Calculated properties

Formula; Space group; Case; Theory; Calculated band gap [eV]
Pb₂O₃ (lead oxide); P2₁/c, No. 14; +3% uniaxial deformation along [100], cell otherwise fixed; DD-RSH-CAM; 2.32
Al₃GaSe₈ (aluminum gallium selenide); P1, No. 1; -; HSE06+D3(BJ); 1.78
Mo₅S₂Se₆Te₂; P3m1, No. 156; lattice parameters set to Hf₅S₂Se₆Te₂ values; hybrid DFT (HSE06); 0.00
Cd₄S₃Te; Pm, No. 6; -; DFT (LDA); 0.27
MnIrCoGe (manganese iridium cobalt germanide); F4̄3m, No. 216; 3 GPa; WC; 0.00
Zn₃SiGe₂P₆; C2, No. 5; -; hybrid DFT (HSE06); 1.12
Sc₂B₂O₄SeS; Cm, No. 8; -; optB88-vdW; 1.75
PdAuZn intermetallic; Cm, No. 8; -2.25% isotropic strain within the (001) plane; HSEsol; 0.00
InGaAl4N6; P3m1; -; GW (G₀W₀@r2SCAN); 2.75
Sn₂Hg₂SeTe₃; R3m, No. 160; -; hybrid DFT (HSE06); 0.00
HfAu₂Ga intermetallic; P4/mmm, No. 123; -; AM05; 0.00
InAl2As3; Pmn21; -; hybrid DFT (HSE06); 1.67
MgZr2Al; P4/mmm; -; HSE12s; 0.00
CaZn₄O₅ (calcium zinc oxide); I4/mmm, No. 139; -; DD-RSH-CAM; 3.93
W2SnS3Se3; Cm; -1.6% biaxial strain in the (001) plane; rVV10; 0.25
SnSiO₃; R3̄, No. 148; -; DFT-PBEsol; 1.70